Calculated properties

formula  space group  method  E_f [eV/atom]
Al2 Na1 Rb1 Si2  P4/nmm  r²SCAN  -0.13